DFT results

mBEEF gives SrCaCdI6 (P312) (remark: doubtful: it includes the strain energy of another functional's geometry) an energy of mixing from Ca2CdI6 and Sr2CdI6 in the P-31m structure of 0.816 meV/atom.